Calculated properties

## ZrSiO4 (I41/amd), interstitial K
r2SCAN with HSE06 band edges results
remark: a lower state may be missing; the carriers may be the host's own
zero-phonon energy for hole capture at a centre of charge 0: 5.15 eV
E<sub>rel</sub> (h⁺ capture at q = 0): 0.52 eV
mean phonon energy of the q → q + 1 hole-capture transition with q = 0: 89 meV
lower bound to the Huang-Rhys S factor for hole capture at a centre in charge state 0: 5.9
classical barrier height E<sub>b</sub> for nonradiative h⁺ capture at q = 0: 10.29 eV
emission FWHM at room temperature for hole capture in charge state 0: 0.52 eV